We ran r2SCAN+D3(BJ)-ATM on TiZnIn in P6_3/mmc and found that its density of states within about 0.2 eV of the Fermi level is 0.488 states/eV per atom.
We ran LAK on Ta5Cr4 in I4/mmm (-3% biaxial strain in the (110) plane, other dimensions held) and found that its density of states within about 0.2 eV of the Fermi level is 0.726 states/eV per atom.
When Sc2CoIn8 in P4/mmm is calculated with HSE06, the density of states within about 0.4 eV of the Fermi level is 0.359 states/eV per atom.
When Hf3Se5Te in R3 is calculated with N12 (remark: doubtful: the gap is so narrow that the bands may be inverted), the hole mass (harmonic mean over directions) is 0.237 m_e.
We ran PBEsol on Cu6MoO8 in Pm-3 (-1.2% uniaxial strain along [110]) and found that its density of states within about 0.4 eV of the Fermi level is 0.721 states/eV per atom, its energy relative to the unstrained cell is 0.217 meV/atom and its uniaxial stress, positive in tension is -0.470 GPa.
When Ti6Ga2C in Fm-3m is calculated with PBEsol, the density of states within about 0.2 eV of the Fermi level is 1.226 states/eV per atom, the spin polarisation near the Fermi level is -24.94 % and the largest spin moment on one atom is 0.183 μB.
When CoPt4 in I4/mmm (+0.8% biaxial strain in the (001) plane) is calculated with PBEsol, the strain normal to the (001) plane is -0.980 %.
We ran PBEsol on TiCu2Al in Fm-3m and found that its density of states within about 0.4 eV of the Fermi level is 0.473 states/eV per atom.
We ran PBEsol+DMFT on Co6SiSb in P4/mmm (-1.5% uniaxial strain along [001]) and found that its theoretical band gap is 0.00 eV.
When MnFe4Al3 in P4/mmm (-1% uniaxial strain along [001]) is calculated with LDA (remark: doubtful), the net magnetic moment is 0.09 μB per atom.
When Ti3Rh6Fe2Co in C2/m is calculated with PBEsol+DMFT, the largest lasting moment of a d shell in the paramagnet is 2.004 μB and the largest instantaneous moment of a d shell is 2.456 μB.
When Cs2UO2Cl4 in C2/m (+4.5% biaxial strain in the (010) plane, other dimensions held) is calculated with HSE06, the theoretical smallest direct gap is 4.263 eV.